When RuFeIr4 (Pmmm) is calculated with LDA+SOC, the total magnetic moment per atom is 0.24 μB per atom.

When the (010) surface of Ti5TaCo6 (Cmmm) (18.8 Å film) is calculated with r2SCAN+rVV10 (remark: doubtful), the total magnetic moment per atom is 0.39 μB per atom.

We ran PBEsol+SOC on the (100) surface of WCo2Pt (I-4m2) (3.7 Å film) (remark: doubtful: the result may owe much to the strain of another method's geometry) and found that its total magnetic moment per atom is 0.75 μB per atom.

When Ti3WO8 (P2) is calculated with vdW-DF-cx, the total magnetic moment per atom is 0.11 μB per atom.

We ran DFT (PBEsol) on Mo12Co3Ir (Fm-3) and found that its total magnetic moment per atom is 0.27 μB per atom.

We ran optB86b-vdW on a (110) film of NbMnCoGa (about 10 Å thick) and found that its total magnetic moment per atom is 0.36 μB per atom.

When Ta3VPt4 (Fmm2) is calculated with r2SCAN+D3(BJ), the total magnetic moment per atom is 0.11 μB per atom.

We ran DFT (PBEsol) on a U2Ni3Al(10-10) slab (P63/mmc) (13.4 Å thick film) and found that its total magnetic moment per atom is 0.41 μB per atom.

When the (10-11) surface of corundum-type V2O3 (R-3c) (4.0 Å film) is calculated with HSE12, the total magnetic moment per atom is 0.40 μB per atom.

We ran r2SCAN meta-GGA on Hf2CoNi6 (C2/m) and found that its total magnetic moment per atom is 0.25 μB per atom.

We ran DFT (PBEsol) on a Ni2Cu(001) slab (C2/c) (8.1 Å thick film) and found that its total magnetic moment per atom is 0.33 μB per atom.

When HfVSnS6 (Cm) is calculated with DFT (PBEsol), the total magnetic moment per atom is 0.11 μB per atom.

When the (100) surface of Sr2NiO3Cl (P4/nmm) (7.6 Å film) is calculated with DFT-LDA, the total magnetic moment per atom is 0.15 μB per atom.

When the (100) surface of NaLi2CrO4 (I-42m) (10.0 Å film) is calculated with HISS, the total magnetic moment per atom is 0.12 μB per atom.

We ran DFT-LDA on the (11-20) surface of Mn4GaC2As (P-6m2) (4.4 Å film) and found that its total magnetic moment per atom is 1.07 μB per atom.

We ran r2SCAN meta-GGA on a FeCo2Pt(110) slab (P4mm) (5.6 Å thick film) and found that its total magnetic moment per atom is 1.83 μB per atom.

We ran DFT-LDA on Mg2MnCdS2Te2 (Cm) and found that its total magnetic moment per atom is 0.62 μB per atom.

When rhombohedral dysprosium oxyfluoride is calculated with PBEsol+SOC, the total magnetic moment per atom is 1.64 μB per atom.

When the (100) surface of BaSr2RhO5 (Immm) (7.6 Å film) is calculated with HSE06 hybrid DFT, the total magnetic moment per atom is 0.11 μB per atom.

We ran r2SCAN meta-GGA on a film, in (100) orientation, of LuFe4Ge2 (t ≈ 10 Å, outermost Ge atoms replaced with Pb) and found that its total magnetic moment per atom is 1.24 μB per atom.

We ran r2SCAN meta-GGA on Ti6IrCo (I4/mmm) and found that its total magnetic moment per atom is 0.15 μB per atom.

When CuCrS2 (R3m) is calculated with AM05, the total magnetic moment per atom is 0.75 μB per atom.

We ran HSE12s on a nanosheet of VPt3S2Se6 (Pm) (2L) and found that its total magnetic moment per atom is 0.08 μB per atom.

When a NiVO4(110) slab (C2/c) (9.0 Å thick film) is calculated with r2SCAN meta-GGA, the total magnetic moment per atom is 0.33 μB per atom.